Simulation summary

Sc3GaAlN5 (space group Imm2), (010) slab, film thickness 4.4 Å
functional: GGA-PBEsol
ionization energy: 3.99 eV